Simulation summary

Y$_{3}$RhPd$_{2}$Ga$_{3}$ (space group P$\bar{6}$2m, no. 189)
functional: rVV10
remark: doubtful: it includes the strain energy of another functional's geometry
heat of formation: -0.84 eV per atom

boron monoselenide (space group Fmm2, no. 42), two-dimensional structure, 1 layer
functional: DFT-LDA
remark: doubtful: it includes the strain energy of another functional's geometry
heat of formation: -0.12 eV per atom

MgIn2P2 (space group P63/mmc)
functional: MACE-MPA-0 (machine-learned potential)
heat of formation: -0.30 eV per atom

AsSb$_{2}$P$_{3}$ (space group Cm, no. 8)
functional: r2SCAN+D4
remark: doubtful: it includes the strain energy of another functional's geometry
heat of formation: 0.10 eV per atom

Pt$_{2}$Ni$_{3}$Cu$_{5}$ (space group P$\bar{6}$m2, no. 187)
functional: SevenNet-0 (machine-learned potential)
heat of formation: 0.00 eV per atom

In$_{2}$BSb$_{3}$ (space group I$\bar{4}$m2, no. 119)
functional: HSE
remark: doubtful: it includes the strain energy of another functional's geometry
heat of formation: 0.20 eV per atom

Zr$_{6}$Co$_{6}$LiNi$_{2}$ (space group Immm, no. 71)
functional: GGA-PBEsol
heat of formation: -0.30 eV per atom

Ga$_{2}$AlPAs$_{2}$ (space group Imm2, no. 44)
functional: r²SCAN
heat of formation: -0.54 eV per atom

Nb3S (space group Pm-3n)
functional: PET-OMAD-S (machine-learned potential)
heat of formation: -0.24 eV per atom

Ba$_{3}$NF$_{3}$ (space group P2$_{1}$/m, no. 11)
functional: r²SCAN
heat of formation: -2.88 eV per atom

Ag$_{2}$SnTiS$_{4}$ (space group Pmn2$_{1}$, no. 31)
functional: PET-OMat-S (machine-learned potential)
heat of formation: -0.59 eV per atom

Nb$_{6}$Zr$_{2}$VCr$_{3}$ (space group Cmmm, no. 65)
functional: MACE-MPA-0 (machine-learned potential)
heat of formation: 0.15 eV per atom

NbMg4SbAs6 (space group Cm)
functional: PET-MAD-S 1.6+D3(BJ) (machine-learned potential)
heat of formation: -0.36 eV per atom

ordered LaTe$_{0.5}$Se$_{0.25}$S$_{0.25}$ (space group P2/m, no. 10)
functional: SOGGA
heat of formation: -1.85 eV per atom

Co$_{2}$Sn$_{3}$ (space group P6$_{3}$/mmc, no. 194)
functional: r²SCAN
heat of formation: 0.10 eV per atom

Sr$_{2}$CdSb$_{2}$ (space group Cmc2$_{1}$, no. 36)
functional: MS0
remark: doubtful: it includes the strain energy of another functional's geometry
heat of formation: -0.90 eV per atom

Co$_{2}$Ni$_{3}$Si$_{10}$ (space group I4/mmm, no. 139)
functional: r²SCAN
heat of formation: -0.42 eV per atom

ordered Bi$_{2}$Sn$_{0.5}$Si$_{0.5}$O$_{5}$ (space group Cm, no. 8)
functional: GGA-PBEsol
heat of formation: -1.66 eV per atom

ordered AgAl$_{0.5}$Ga$_{0.5}$S$_{2}$ (space group I$\bar{4}$, no. 82)
functional: r²SCAN
heat of formation: -0.78 eV per atom

Pt$_{4}$In (space group Imma, no. 74)
functional: PET-OMat-S (machine-learned potential)
heat of formation: -0.23 eV per atom

HgInPSe (space group R3m, no. 160)
functional: r2SCAN+SOC
remark: doubtful: it includes the strain energy of another functional's geometry
heat of formation: -0.35 eV per atom

ordered Bi$_{2}$S$_{0.5}$Se$_{0.5}$Te$_{2}$ (space group Cm, no. 8)
functional: r2SCAN+D3(BJ)
heat of formation: -0.31 eV per atom

Mg6TeSe5 (space group C2/m)
functional: vdW-DF-cx
remark: doubtful: it includes the strain energy of another functional's geometry
heat of formation: -1.22 eV per atom

ordered Sr$_{1.5}$Ca$_{0.5}$PtCuAl$_{4}$ (space group Cm, no. 8)
functional: GGA-PBEsol
heat of formation: -0.55 eV per atom